Computed values

amorphous InGaZnO4 of low density (4.75 g/cm³), O atom (bonded to 2 In and 1 Ga; 3.56 Å from the defect) at interstitial H (charge -1; as H on metal; nearest metals In at 1.7 Å, Zn at 2.8 Å, Ga at 3.6 Å and Ga at 3.8 Å) by HSE06 on r2SCAN geometries (remark: such values missed their lab check; a learned potential made the glass; usually not the lowest form at this charge) -> C_Q (e²qQ/h) of ¹⁷O 5.35 MHz